Simulation summary

Calculations on an O atom (bonded to 1 In and 2 Ga; 2.91 Å from the defect) at an O vacancy (charge 0; the missing O was bonded to 2 In and 1 Ga; nearest metals Ga at 1.7 Å, In at 1.9 Å, In at 2.7 Å, In at 3.5 Å and In at 3.6 Å) in amorphous InGaZnO4 with r2SCAN meta-GGA (remark: such values missed their lab check; a learned potential made the glass) yield a C_Q(¹⁷O) of 4.72 MHz and a η_Q of 0.12.